compound	symmetry	case	method	result
FePt2Ni	P4/mmm	+4.5% shear strain between [110] and [001]	LDA	net magnetic moment 1.11 μB per atom
intermetallic CoPt7	Fm-3m	(001) biaxial strain, ε = -1%	r2SCAN	volume 14.8 Å³ per atom